Q: What does PBEsol give for Cd substituting for In (next to 1 As and 3 Sb) in In₃PAsSb (P3m1, no. 156) (1/12 substitution)?
A: The lattice parameter a is 4.316 angstrom, the lattice parameter c is 10.82 angstrom, the average distance from the impurity site to the 4 nearest atoms is 2.704 angstrom and the change in cell volume per atom is -0.747 %.